- interstitial Cu at the Σ5 (210)[001] symmetric tilt grain boundary in diamond-cubic Si, charge 0e, solute coverage 1/0.99 nm⁻²: DD-PBE0 (remark: not checked against measurements; its electronic state is unsure) segregation energy at the most stable site, relative to an interstitial site in bulk Si (negative = favorable segregation) -0.44 eV